DFT-HSE06 predicts that MgZnGa2S5 in P3m1, #156 has a cell volume per atom of 21.3 A^3/atom.

DFT-r2SCAN gives MgWOsZn in F-43m, #216 a ΔHf of 0.08 eV atom⁻¹.

DFT-r2SCAN gives K2Ba3Mg2H12 in R-3m, #166 a r2SCAN electronic dielectric constant of 3.69.

DFT-HSE06 predicts that LiSrCdAsS in P-3m1, #164 has a calculated band gap Eg of 1.88 eV.

r2SCAN+rVV10 predicts that Na2Sr5Ca4Sn3O4 in Cmmm, #65 has a density ρ of 4.13 g/cc, an energy above the lowest-energy combination of other phases of 78 meV per atom, a cohesive energy (E_coh) of 4.10 eV atom⁻¹ and a Fermi-level density of states of 0.02 per eV per atom.

DFT-r2SCAN gives ordered Ge0.2Si0.8C in I-4, #82 a density ρ of 3.83 g/cc, an energy above the lowest-energy combination of other phases of 75 meV per atom and a cohesive energy (E_coh) of 6.23 eV atom⁻¹.

r2SCAN+rVV10 predicts that Hg2Zn2Sn3GeP8 in P-4, #81 has a ΔHf of -0.13 eV atom⁻¹.

DFT-r2SCAN gives YNi3Zn9(021) surface in C2/m, #12 (no spin) a surface energy of 1.34 J/m^2.